Calculations on ZnAgZr4 (Cmmm) with PBE yield a mean nearest-neighbour (NN) distance of silver for a coordination number of 12 of 3.078 Å. Calculations on Sn3AgIn4Au2 (Amm2, #38) with PBEsol yield a mean nearest-neighbour (NN) distance of silver for a coordination number of 12 of 3.238 Å. Calculations on Mg3CuAg4 (C222) with PBEsol yield a mean nearest-neighbour (NN) distance of silver for a coordination number of 12 of 2.870 Å. Calculations on Nb4ZnAg2Al6Si3 (Pmm2) with PBEsol yield a mean nearest-neighbour (NN) distance of silver for a coordination number of 12 of 2.804 Å.